Simulation summary

amorphous multicomponent oxide with In, Ga and Zn cations in a mole ratio of 5:1:6, O atom (bonded to 1 In and 2 Ga; 3.23 Å from the defect) at an O vacancy (charge 0; the missing O was bonded to 2 In and 2 Zn; nearest metals In at 1.8 Å, In at 1.9 Å, Zn at 2.0 Å, Zn at 2.6 Å and Ga at 3.7 Å) | HSE06 on r2SCAN geometries (remark: such values missed their lab check; a learned potential made the glass) | ¹⁷O QCC (C_Q) 4.23 MHz
the reaction MoH(NH3)Cp2* → Mo(NH3)Cp2* + H* on Mo/N-terminated β-Mo2N(001) | optB88-vdW//rev-vdW-DF2 (remark: this method puts whole depositions too far uphill; an adsorbate's ring lies on the surface, and has nearly left its metal) | reaction energy for separately adsorbed reactants and products 0.02 eV
NiGe (Pnma), MnP-type structure, axes b < a < c, in tension along [001], other stresses relaxed | r2SCAN meta-GGA | relative change in volume ΔV/V_0 under 8.1% tensile strain 3.0 % | relative change in volume ΔV/V_0 under 8.5% tensile strain 3.1 % | relative change in volume ΔV/V_0 under 8.8% tensile strain 3.2 % | relative change in volume ΔV/V_0 under 9.1% tensile strain 3.3 % | relative change in volume ΔV/V_0 under 9.4% tensile strain 3.7 % | relative change in volume ΔV/V_0 under 10% tensile strain 3.9 %
SiBrN(CH3)2 adsorbed on Si-terminated HfSi(210) (axes b < c < a) | rev-vdW-DF2 | r(Si–Br) within the adsorbate 2.50 Å